DFT results

| crystal | symmetry | functional | result | measured |
|---|---|---|---|---|
| SrScO3 | Pnma, orthorhombic | DFT-PBE | maximum on-site magnetic moment 0.32 μ_B; magnetization 0.17 T; abs((N_↑ − N_↓)/(N_↑ + N_↓)) at EF 100 %; magnetic energy difference ΔE = E_other − EFM (lowest-energy other order) 18 meV per magnetic atom | - |
| RbMn4AsTe3 | Cmcm, orthorhombic | r2SCAN+rVV10 | maximum on-site magnetic moment 4.04 μ_B; magnetization 0.00 T; magnetic energy difference ΔE = E_other − EFM (lowest-energy other order) -381 meV per magnetic atom | - |
| RbFeF3 | P4/mmm | DFT-r2SCAN | maximum on-site magnetic moment 3.41 μ_B; magnetization 0.00 T; magnetic energy difference ΔE = E_other − EFM (lowest-energy other order) -68 meV per magnetic atom | RbFeF3 (perovskite, Pm-3m): ordered moment 4.3 μB (for Fe, neutron diffraction); RbFeF3 (phase not stated): saturation moment per atom 0.103 μB (1.46 K, weak spontaneous moment) |
| KMnO2 | C2/m, monoclinic | r2SCAN+U+rVV10 | maximum on-site magnetic moment 3.33 μ_B; magnetization 0.00 T; magnetic energy difference ΔE = E_other − EFM (lowest-energy other order) -48 meV per magnetic atom | - |